TaNb3N4 (C2/m), at 10 GPa by r2SCAN → average volume per atom 10 Å³/atom
ZnHgI$_4$ (P$\bar{4}$m2) by PBE+D3(BJ) → computed E$_{gap}$ 1.5 eV
SnTe$_2$ (tin ditelluride), ultrathin sheet by PW91 → DOS near E$_F$ (about ±0.2 eV) 0.520 states/eV per atom
Ga$_2$BAs$_3$ (Imm2), -1% biaxial strain in the (010) plane by MACE-MPA-0 (machine-learned potential) → average volume per atom 20 Å³/atom
Ta$_2$O$_5$ (ditantalum pentoxide) (Cm), +4.5% uniaxial strain along [001] by PBE → lattice parameter along the a axis 12.78 Å, lattice parameter b 7.030 Å, cell parameter along the c axis 7.533 Å, mass per unit volume 7.776 g/cm³, average nearest-neighbor distance 1.947 Å, minimum distance from Ta to its nearest neighbors 1.845 Å [expt.: unstrained Ta2O5 (rhombic): density = 8.2 g/cm³]
zinc-blende indium monoarsenide, -1% uniaxial strain along [001] by GFN1-xTB (tight binding) → strain energy 0.200 meV/atom, applied uniaxial stress (σ > 0 for tension) -0.228 GPa
YScInN$_3$ (I4mm) by PBE → lattice parameter along the a axis 3.345 Å, cell parameter along the c axis 14.17 Å, mass per unit volume 6.092 g/cm³, average nearest-neighbor distance 2.279 Å, minimum distance from Sc to its nearest neighbors 2.235 Å, longest Sc bond length in the first coordination shell 2.365 Å
HfNBr, sheet, +1% biaxial strain in its plane by revTPSS → computed direct gap E$_g$,dir 2.037 eV
TiSiC$_2$ (P3m1) by SCAN → DOS near E$_F$ (about ±0.4 eV) 0.408 states/eV per atom
Pb$_2$HfZrO$_6$ (Fm$\bar{3}$m) by SevenNet-l3i5 (machine-learned potential) → average volume per atom 15 Å³/atom
CoAu$_2$Cu$_3$ (P2/m), +0.5% biaxial strain in the (001) plane by PBE → DOS near E$_F$ (about ±0.2 eV) 0.607 states/eV per atom, spin polarization near the Fermi level -52.26 %, largest atomic spin magnetic moment 1.658 μ_B, strain energy 0.536 meV/atom, mean in-plane stress (negative in compression) 1.336 GPa
CdZn3Te4 (P3m1), +2.4% biaxial strain in the (0001) plane, other dimensions held by PBEsol → computed direct gap E$_g$,dir 0.780 eV